Computed values

crystal; symmetry; functional; remark; formation enthalpy [eV atom⁻¹]
Li2CaCd2Te4; C2/m; PBEsol+D3; doubtful: it includes the strain energy of another functional's geometry; -0.8